Calculated properties

## Mn₅FeAl₃B₆ (manganese iron aluminum boride) (Amm2, No. 38)
r2SCAN results
volume per atom: 9 A^3/atom

## Pt₂In₂Te₅ (platinum indium telluride) (C2/m, No. 12)
r²SCAN+rVV10 results
magnetic moment: 0.0 μB/atom

## TaCo₃CuAs₄ (tantalum cobalt copper arsenide) (P2₁/m, No. 11)
r²SCAN+rVV10 results
density: 9.56 g/cc
energy relative to competing phases: 59 meV per atom
cohesion energy: 4.66 eV per atom
DOS(E_F): 0.35 per eV per atom

## Zr-Nb-Fe compound ZrNb₂Fe₅ (R3m, No. 160), double counting: fixed, bands: pbesol, kelvin: 600
PBEsol+DMFT at 600 K with a fixed double counting results
magnetic-ion contribution to the states at the poorer edge of the DMFT gap (0 if there is no gap or a wide band sets it): 0.00 %

## MoTaLaKO₆ (F-43m, No. 216)
r2SCAN results
ΔH_f: -2.8 eV per atom

## ScGe₃As₅ (P3m1, No. 156)
r²SCAN+rVV10 results
ΔH_f: -0.4 eV per atom

## AgInS2 (Fd-3m)
HSE06 results
calculated minimum vertical gap between the valence and conduction bands: 0.79 eV
experiment: AgInS2 (chalcopyrite, I-42d): band gap = 1.9 eV (298 K, low-temperature form)

## VAl₃C₃ (vanadium aluminum carbide) (P6₃/mmc, No. 194), (0001) facet
r2SCAN results
specific surface energy: 1.5 J/m^2

## Mg₂Ti₂Se₅ (magnesium titanium selenide) (I4/mmm, No. 139)
r²SCAN+rVV10 results
calculated electronic band gap: 0.0 eV

## AlHfVO6 (Pna21), no spin
r2SCAN results
density: 6.62 g/cc
cohesion energy: 6.65 eV per atom

## W-Fe compound WFe₄ (Fmmm, No. 69)
r2SCAN results
volume per atom: 13 A^3/atom

## Al₂SnSi₂ (aluminum tin silicide) (I4₁/amd, No. 141)
r2SCAN results
magnetic moment: 0.0 μB/atom

## Co-Pd compound Co₃Pd₄ (I4/mmm, No. 139)
r2SCAN results
remark: the magnetic order is undecided
maximum on-site magnetic moment: 2.14 μ_B
μ_0M: 0.89 T
abs((N_↑ − N_↓)/(N_↑ + N_↓)) at E_F: 67 %
magnetic energy difference ΔE = E_other − E_FM (lowest-energy other order): 4 meV per magnetic atom

## Zr3Ta2N4 (P63/mmc)
PBEsol results
magnetic moment: 0.0 μB/atom

## Mn-Sn compound Mn₃Sn (Pm-3m, No. 221), (221) facet
r2SCAN results
E_vac − E_F: 4.0 eV

## Co(H₂PO₂)Cl·H₂O (Pbca, No. 61)
the RPA on the spins' coupling (on r²SCAN+U's orbitals) results
remark: too small to rank the orders
RPA energy gain of ferromagnetic over antiparallel alignment: -3 meV per magnetic atom

## Ca₃MnN₃ (calcium manganese nitride) (P6₃/m, No. 176)
r2SCAN results
modulus of rigidity (G): 50 GPa
E: 126 GPa

## TiNi₂SiO₆ (Pm, No. 6)
r²SCAN+U results
remark: the magnetic order is undecided
magnetic moment: 0.1 μB/atom

## VTe (vanadium telluride) (P6₃/mmc, No. 194)
a test of r²SCAN+rVV10's magnetic order (no splitting calculated) results
remark: not an altermagnet
HSE06-calculated average altermagnetic (AM) splitting of opposite-spin bands: 0.000 eV

## TaPtAs (Pnma), (101) surface
PBEsol results
E_vac − E_F: 4.7 eV

## Mn₂CrBa₂P₂O₂ (P4/mmm, No. 123)
r2SCAN results
maximum on-site magnetic moment: 3.72 μ_B
μ_0M: 0.00 T
magnetic energy difference ΔE = E_other − E_FM (lowest-energy other order): -438 meV per magnetic atom

## BaTl₂GeTe₄ (I-42m, No. 121)
r2SCAN results
density: 6.58 g/cc
energy relative to competing phases: 23 meV per atom
cohesion energy: 3.10 eV per atom

## TaSbO₅ (P-1, No. 2), spin polarization neglected
r²SCAN+rVV10 results
ΔH_f: -2.3 eV per atom

## Ba3MoO5 (I4/mcm), double counting: following, bands: pbesol, kelvin: 600
PBEsol+DMFT at 600 K results
proportion of states on the magnetic ions at that gap's poorer edge: 66 %